Simulation summary

Al3GaN3P [Pm, #6]; LDA (remark: doubtful: it includes the strain energy of another functional's geometry); energy of mixing from Al4N3P and Ga4N3P in the Pm structure: 2.050 meV/atom